{"formula": "amorphous InGaZnO4 (cooled at 3 K/ps)", "case": "O atom (bonded to 4 In; 2.81 Å from the defect) at an O vacancy (charge 0; the missing O was bonded to 2 In and 1 Zn; nearest metals Zn at 1.6 Å, In at 1.9 Å, In at 1.9 Å, Ga at 3.3 Å and Zn at 3.6 Å)", "xc": "HSE06 on r2SCAN geometries", "remark": "such values missed their lab check; a learned potential made the glass", "quadrupole coupling C_Q of ¹⁷O [MHz]": 3.36}